Simulation summary

Formula & Space group & Case & Method & Remark & Result & experiment \\
\hline
ordered In$_{1.25}$Ga$_{0.25}$Al$_{0.5}$NAs & #6 & - & PET-MAD-S 1.6 (machine-learned potential) & - & elastic-constant Debye temperature T$_{D}$ 326.5 K & - \\
Pd$_{4}$Mn & #2 & +1% uniaxial strain along [010], other dimensions held & DFT (LDA) & - & magnetic moment 0.00 μB/atom & - \\
ordered Ta$_{0.5}$Nb$_{0.5}$Mo & #47 & -1% biaxial strain in the (010) plane & hybrid DFT (HSE06) & - & electronic density of states near the Fermi level (within about 0.2 eV) 0.602 states/eV per atom; avg. Fermi velocity v$_{F}$ 7.277 10⁵ m/s; strain energy 2.634 meV atom⁻¹; avg. in-plane stress (+ = tension) -2.947 GPa & - \\
Co$_{3}$Ni$_{2}$ & #139 & on the lattice of Rh2Co3 & PBEsol+DMFT & - & maximum long-time d-shell magnetic moment in the paramagnetic phase 1.272 μB; largest instantaneous d-shell magnetic moment 1.770 μB; quasiparticle mass renormalisation 3.369 & - \\
SnGeTe2 & P4/mmm & - & DFT-PBEsol & - & cell volume per atom 28.4 Å3/atom & - \\
cubic InSc$_{3}$ & - & - & optPBE-vdW & - & elastic stiffness coefficient c$_{44}$ 38.42 GPa; ν$_{VRH}$ 0.279; polycrystalline longitudinal sound velocity 4.830 km/s; transverse wave speed c$_{T}$ in a polycrystalline solid 2.674 km/s; elastic-constant Debye temperature T$_{D}$ 311.3 K & InSc3 (P63/mmc): Debye temperature 343 K (from elastic constants, sound velocity) \\
Ba$_{4}$Se$_{3}$ & #166 & - & DFT-PBEsol & - & cell volume per atom 40.0 Å3/atom & - \\
Zr3PdNiCuAl3 & P-6 & -0.75% biaxial strain in the (11-20) plane & MACE-MPA-0 (machine-learned potential) & - & strain energy 0.998 meV atom⁻¹; avg. in-plane stress (+ = tension) -1.278 GPa & - \\
diamond-cubic Ge & Fd-3m & - & GFN1-xTB (tight binding) & - & empirically estimated Vickers hardness 5.024 GPa; polycrystalline longitudinal sound velocity 4.796 km/s; transverse wave speed c$_{T}$ in a polycrystalline solid 2.593 km/s; elastic-constant Debye temperature T$_{D}$ 297.2 K & Knoop hardness 800 kgf/mm², or 7.85 GPa (diamond, 298 K), longitudinal speed of sound 5.41 km/s, transverse speed of sound 3.207 km/s (cubic, 0 K), Debye temperature 374 K \\
ZrAg$_{2}$MgSe$_{4}$ & #82 & - & HSE12s & - & cell volume per atom 27.8 Å3/atom & - \\
Ga$_{2}$SeTe$_{2}$ & #166 & - & rVV10 & - & elastic stiffness coefficient c$_{33}$ 50.45 GPa; elastic stiffness coefficient c$_{44}$ 5.49 GPa; ν$_{VRH}$ 0.389 & - \\
SnMn$_{7}$ & #139 & - & DFT-PBEsol & not the ground state; doubtful & electronic density of states near the Fermi level (within about 0.2 eV) 1.086 states/eV per atom; spin polarization near the Fermi level 15.37 %; G$_{VRH}$ 92.27 GPa; Young's modulus (Voigt–Reuss–Hill average) 234.4 GPa; elastic stiffness coefficient c$_{11}$ 233.6 GPa; elastic stiffness coefficient c$_{12}$ 136.8 GPa & - \\
Pt$_{2}$Zr$_{2}$VS$_{10}$ & #164 & - & HSE06+D3(BJ) & - & largest atomic spin magnetic moment 1.204 μB & - \\
SnPbLi$_{2}$S$_{2}$Se$_{2}$ & #3 & P2 order with 44% unlike pairs & PET-OMat-S (machine-learned potential) & doubtful & cell volume per atom 24.6 Å3/atom & - \\
Bi$_{2}$NiRuZr$_{2}$ & #122 & - & hybrid DFT (HSE06) & - & enthalpy of formation -0.64 eV atom⁻¹ & - \\
Zn4SeTe2S & Cm & - & DFT-PBEsol & - & calculated minimum direct band gap 0.856 eV & - \\
PbLi4P2 & Cmmm & - & vdW-DF3-opt1 & - & electronic density of states near the Fermi level (within about 0.2 eV) 0.371 states/eV per atom & - \\
Mn2N & Pnnm & -1% biaxial strain in the (001) plane & DFT-PBEsol & - & cell volume per atom 9.2 Å3/atom & - \\
PtSnTiS$_{6}$ & #163 & - & optB88-vdW & - & CBM effective mass 1.09 mₑ & - \\
CTe$_{14}$ & #166 & - & LDA+SOC & - & calculated energy gap 0.50 eV & - \\
ordered Ga$_{0.6}$Al$_{0.4}$P$_{0.8}$Sb$_{0.2}$ & #160 & -2.25% biaxial strain in the (11-20) plane & SevenNet-0 (machine-learned potential) & - & strain energy 8.113 meV atom⁻¹; avg. in-plane stress (+ = tension) -2.631 GPa & - \\
ordered In$_{0.75}$Ga$_{0.25}$P$_{0.5}$As$_{0.5}$ & #5 & - & hybrid DFT (HSE06) & doubtful: the cell may not be fully relaxed & calculated energy gap 0.85 eV & - \\
SrHOCl & #186 & +2.25% biaxial strain in the (11-20) plane & DFT (r2SCAN) & - & CBM effective mass 0.42 mₑ & - \\
Hg2Zn2S3Se & R3m & on the lattice of Cd2Zn2S3Se & hybrid DFT (HSE06) & - & calculated energy gap 1.21 eV & - \\